C24H32N6NiO12 (P-1) / r2SCAN+rVV10 / magnetic moment at the Ni site: 1.63 Bohr magnetons
V$_{6}$MnGa (Pm$\bar{3}$) / r2SCAN / magnetic moment at the V site: 0.34 Bohr magnetons / magnetic moment at the Mn site: -2.55 Bohr magnetons
RbPuBrCl3 (C2/m) / r2SCAN+U / magnetic moment at the Pu site: 4.71 Bohr magnetons
MnPtIrO$_{6}$ (P$\bar{3}$1c) / r2SCAN+U / magnetic moment at the Mn site: 3.95 Bohr magnetons / magnetic moment at the Pt site: -0.08 Bohr magnetons / magnetic moment at the Ir site: -0.85 Bohr magnetons / magnetic moment at the O site: -0.18 Bohr magnetons
Cs$_{2}$CaPuCl$_{6}$ (Fm$\bar{3}$m) / r2SCAN+rVV10 / magnetic moment at the Pu site: 5.40 Bohr magnetons
Pd$_{7}$O$_{8}$ (Pm$\bar{3}$) / r2SCAN / magnetic moment at the O site: 0.16 Bohr magnetons
ZrTiZnAl (P4mm) / r2SCAN / magnetic moment at the Zr site: 0.05 Bohr magnetons / magnetic moment at the Ti site: 0.75 Bohr magnetons
Li$_{4}$CrNbTe$_{2}$O$_{12}$ (P1) / r2SCAN / magnetic moment at the Cr site: 2.38 Bohr magnetons